Q: What does HSE06 on r²SCAN geometries give for a Ga atom (bonded to 4 O; 2.17 Å from the defect) at an O vacancy (charge +2; the missing O was bonded to 3 Ga; nearest metals Ga at 2.2 Å, Ga at 2.2 Å, Ga at 2.8 Å, Ga at 3.3 Å and Zn at 3.4 Å) in amorphous Ga-Zn oxide (Ga:Zn = 2:1) (remark: such values missed their lab check; a learned potential made the glass; includes a lasting rearrangement of the glass)?
A: The ⁷¹Ga QCC (C_Q) is -20.8 MHz.